Computed values

crystal & symmetry & method & mean separation ⟨d⟩ between niobium and its 3 closest neighbors [Å] \\
\hline
Ta4Nb2CN5 & #6 & DFT (PBE) & 2.132 \\